rev-vdW-DF2 gives the band of the Si-Cl stretch of Cl bonded to Si (one mode per cell) at the reacting site before the step Cl* + H* → HCl(g) (at two bonded surface atoms (Si-Cl and Ge-H)) on otherwise H-passivated (110) surface of Si (lateral cell size 1.3 nm²) (remark: not checked against measurements) an infrared intensity (per cell, field normal to the surface) of 14 km/mol.

rev-vdW-DF2 predicts that the band of the O-H stretch of OH bonded to Hf and Ti (one mode per cell) at the reacting site after the step Hf-O-H* + TiCl4 → Hf-O-TiCl3* + HCl (earlier: HfCl4 binds at O-H and loses Cl as HCl, then H2O replaces the grafted group's Cl with OH, releasing HCl (three times)) on α-cristobalite SiO2(101) with 4.9 single silanols per nm² (1.6 nm² cell) (remark: not checked against measurements; the product may have lower forms) has an infrared intensity (per cell, field normal to the surface) of 4.3 km/mol.

r2SCAN+rVV10 gives the band of the bend of OH bonded to Al and In (the lower in wavenumber of 2 such; 2 modes per cell) at the reacting site after the step O-H* + AlMe3 → O-AlMe2* + CH4 on a-InGaZnO4 terminated by OH at an areal density of 6.9 nm⁻² (lateral cell size 1.2 nm²) (remark: not checked against measurements; one small patch, and a learned potential made the glass; the product may have lower forms; less sure, as it couples to atoms that were held) an infrared intensity (per cell, field normal to the surface) of 3.3 km/mol.

GGA-PBEsol gives the band of the Si-N stretch of NH2 bonded to Si (2 modes per cell) at the reacting site before the step N-HfCl(NH2)2* + NH3 → N-Hf(NH2)3* + HCl (earlier: HfCl4 binds at N-H and loses Cl as HCl, then NH3 replaces the grafted group's Cl with NH2, releasing HCl (twice)) on β-Si3N4(0001) with 6.0 NH2 and 6.0 NH per nm² (1.5 nm² cell) (remark: not checked against measurements; less sure, as it couples to atoms that were held) an infrared intensity (per cell, field normal to the surface) of 13 km/mol.

rev-vdW-DF2 gives the band of the antisymmetric Si-Cl stretch of Cl bonded to Hf and Si (mixed with the antisymmetric Hf-O stretch of O bonded to three Hf and Si; one mode per cell) at the reacting site after the step O-H* + Si2Cl6 → O-Si(SiCl3)Cl2* + HCl (SiCl3 = trichlorosilyl) on HfO2(-111) (monoclinic, hydroxylated, terminal OH 2.3/nm², bridging OH 2.3/nm²) (lateral cell size 1.3 nm²) (remark: not checked against measurements; the product may have lower forms) an infrared intensity (per cell, field normal to the surface) of 1.3 km/mol.

r2SCAN+rVV10 gives the band of the bend of CH bonded to two C and Ru (mixed with the skeletal bend at CH bonded to two C and Ru; the 7th highest in wavenumber of 7 such; 10 modes per cell) at the reacting site after the step RuCp2 → Ru(C5H5)* + C5H5* on Ru(0001) covered by a quarter monolayer of hcp-hollow O in a (2×2) structure (lateral cell size 1.0 nm²) (remark: not checked against measurements; the product may have lower forms) an infrared intensity (per cell, field normal to the surface) of 30 km/mol.

r2SCAN+rVV10 gives the band of the symmetric C-H stretch of CH3 bonded to Si (one mode per cell) at the reacting site before the step F* + SiMe3* → SiMe3F (earlier: SiMe3F dissociates at its bond to F) on clean Mo(110) (lateral cell size 1.1 nm²) (remark: not checked against measurements) an infrared intensity (per cell, field normal to the surface) of 8.6 km/mol.